Computed values

- Ba₃GeO(110) surface (Pm3̄m): PBE E_vac − EF 1.77 eV